First-principles data

Co3PtSi8 (Pm-3m, cubic)
functional: PET-OMat-S (machine-learned potential)
Voigt–Reuss–Hill shear modulus: 55.53 GPa
Young's modulus (Voigt–Reuss–Hill average): 149.8 GPa
frequency of the highest optical mode at Γ in the computed cell: 401.7 cm⁻¹
energy relative to the composition-weighted average of CoSi2 and PtSi2 in their Fm-3m forms: -11.94 meV/atom
Poisson's ratio from the Hill-averaged bulk and shear moduli: 0.349
polycrystalline longitudinal sound velocity: 6.285 km s⁻¹